According to r2SCAN+D3(BJ), K5H4F in R-3m has a static k value of 6.4.

According to PBEsol, CsLi2Sb in Fm-3m (remark: doubtful) has a static k value of 35.8.

According to r²SCAN, SrHfV$_2$O$_8$ in #12 (+0.75% axial strain in the [001] direction) has a static k value of 14.8.

At the PBEsol level, Sr$_2$ThLi$_2$S$_5$ in #12 shows a static k value of 14.7.

According to r²SCAN, HgGa$_2$S$_2$Se$_2$ in #5 (at 3 GPa) has a static k value of 11.4.

According to PBEsol, Sr$_2$Cu$_2$SSeF$_2$ in #99 has a static k value of 13.1.

According to r²SCAN, LaScIn$_2$O$_6$ in #148 has a static k value of 15.3.

According to r2SCAN+D3(BJ), GeN in #58 has a static k value of 10.2.